{"compound": "FeCl2F6", "space_group": "R-3", "system": "pressure: 1.5 GPa", "method": "PBEsol", "total magnetic moment per atom [Bohr magnetons per atom]": 0.2}
{"compound": "Fe2CuAl2Ga", "space_group": "I4/mmm", "method": "PBEsol", "total magnetic moment per atom [Bohr magnetons per atom]": 0.0}
{"compound": "PuIn2", "space_group": "Fd-3m", "method": "WC", "total magnetic moment per atom [Bohr magnetons per atom]": 2.0}
{"compound": "Cr3MnSe8", "space_group": "R-3m", "method": "rev-vdW-DF2+SOC", "total magnetic moment per atom [Bohr magnetons per atom]": 0.8}